SrMnO3 in P63/mmc | WC | total magnetic moment per atom 0.60 Bohr magnetons per atom
Bi₂ScFeO₆ in #146, m/n superlattice, m = 1, n = 1 | DFT-LDA | total magnetic moment per atom 0.50 Bohr magnetons per atom
Sr₂MnWO₆ in #225 | DFT (r2SCAN) | total magnetic moment per atom 0.43 Bohr magnetons per atom
VSnS₄ in #164 | DFT (PBE) | total magnetic moment per atom 0.17 Bohr magnetons per atom
TiClF in P63/mmc | DFT-LDA (remark: doubtful) | total magnetic moment per atom 0.25 Bohr magnetons per atom
Fe2NiPtB4 in Pm, 1 + 1 superlattice | DFT (PBE) | total magnetic moment per atom 0.04 Bohr magnetons per atom
Cr₂Se₂Te, nanosheet, bilayer, one layer rotated by 180°, Te directly above Cr | hybrid DFT (HSE06) | total magnetic moment per atom 1.20 Bohr magnetons per atom
CrFeTe₂ in #51, m/n superlattice, m = 1, n = 1 | DFT (PBEsol) (remark: not the ground state) | total magnetic moment per atom 1.25 Bohr magnetons per atom